gaseous SeF, name: selenium monofluoride by ωB97X-D3(BJ) → d(Se–F) 1.740 Å
gaseous SeF⁺, triplet, cation of: selenium monofluoride by ωB97X-D3(BJ) → d(Se–F) 1.657 Å